Calculated properties

Lu2InGaO6 (P-3m1) / DFT (LDA) / density: 8.122 g/cm³ / mean distance to the nearest neighbour: 2.110 Å / lattice constant a: 3.460 Å / lattice constant c: 12.44 Å / mean distance from the Lu site to its 5 nearest neighbours: 2.073 Å
rhombohedral lead zinc sulfide PbZnS<sub>2</sub> (R-3m), at 2 GPa / LAK / volume: 21.4 Å³/atom